{"compound": "Rh3Ga2Al", "space_group": "No. 123", "method": "DFT (PBEsol)", "bulk elastic modulus [GPa]": 212}